Computed values

DFT (r2SCAN) predicts that an In atom (bonded to 4 O at 2.05 to 2.08 Å) in amorphous In-Zn oxide (In:Zn = 2:1) (defect-free, quenched sample 7) (remark: such values missed their lab check, which had only other elements; a learned potential made the glass) has a ¹¹⁵In quadrupolar coupling constant C_Q of 171 MHz and a η (EFG) of 0.86.

r2SCAN+rVV10 predicts that polar Pca2₁ Hf0.5Zr0.5O2 containing Ba on 6.25% of cation sites together with compensating O-site vacancies on 3.12% of O sites (clamped to the polar phase's (111) plane at +2% biaxial strain, in its own lowest orientation, one quasi-random Hf15Zr15Ba2O62 cell) (remark: not checked against measurements; the best-oriented polar phase is strongly distorted) has a theoretical band gap (counting any defect levels) of 4.17 eV.

harmonic transition-state theory on optB88-vdW//rev-vdW-DF2 gives surface decomposition of AlFI2* to AlI2* + F* on the Al termination of Ni2Al3(10-11) (remark: the same calculation in rev-vdW-DF2 missed its lab check on barriers) a log10 k_fwd (s⁻¹) at 200 °C of 7.1, a log10 k_fwd (s⁻¹) at 300 °C of 8.1, a log10 k_fwd (s⁻¹) at 400 °C of 8.8, a log10 of the reverse rate constant in s⁻¹ at 300 °C, per site at unit coverages of 9.9 and a log10 of the reactive sticking probability at 300 °C of 0.0.

hybrid DFT (HSE06) gives Be substituting for B next to a N-on-B antisite in h-boron nitride (at the measured lattice, charge 0, spin 1/2, about Cs symmetry) a total net spin on boron atoms of 0.11 electrons, a total net spin on beryllium atoms of 0.01 electrons and a total net spin on nitrogen atoms of 0.88 electrons.